First-principles data

compound & space group & theory & E$_f$ [eV per atom] \\
\hline
TbY$_3$V$_4$O$_{16}$ & C222 & r2SCAN meta-GGA & -3.30 \\